Simulation summary

1. Rb2Zn3GaP4 (space group C222, #21): DFT-r2SCAN plasma energy in r2SCAN 2.72 eV, resistivity at 300 K of a square wire 8 nm wide in r2SCAN 58.7 μΩ cm, phonon-limited resistivity at 77 K by Ziman's formula 8.89 μΩ cm, rise of the phonon-limited resistivity with temperature at 300 K in r2SCAN 0.359 % per K, Drude lifetime of the electrons at 300 K in r2SCAN 12.9 fs, ratio of the highest to the lowest resistivity by direction in r2SCAN 72.91
2. BaHg3 (space group P63/mmc): DFT-r2SCAN plasma energy in r2SCAN 4.15 eV, resistivity at 300 K of a square wire 8 nm wide in r2SCAN 58.0 μΩ cm, phonon-limited resistivity at 77 K by Ziman's formula in r2SCAN 17.07 μΩ cm, rise of the phonon-limited resistivity with temperature at 300 K in r2SCAN 0.34 % per K, Drude lifetime of the electrons at 300 K in r2SCAN 4.1 fs, ratio of the highest to the lowest resistivity by direction 1.92
3. LiPd4H4 (space group I4/m): DFT-r2SCAN plasma energy in r2SCAN 4.56 eV, resistivity at 300 K of a square wire 8 nm wide in r2SCAN 28.9 μΩ cm, phonon-limited resistivity at 77 K by Ziman's formula in r2SCAN 2.98 μΩ cm, rise of the phonon-limited resistivity with temperature at 300 K in r2SCAN 0.519 % per K, Drude lifetime of the electrons at 300 K in r2SCAN 8.4 fs, ratio of the highest to the lowest resistivity by direction 1.96
4. L12 LuPt3 (space group Pm-3m): DFT-r2SCAN plasma energy in r2SCAN 5.03 eV, resistivity at 300 K of a square wire 8 nm wide in r2SCAN 25.9 μΩ cm, phonon-limited resistivity at 77 K by Ziman's formula in r2SCAN 2.99 μΩ cm, rise of the phonon-limited resistivity with temperature at 300 K in r2SCAN 0.35 % per K, Drude lifetime of the electrons at 300 K 12.6 fs, ratio of the highest to the lowest resistivity by direction in r2SCAN 1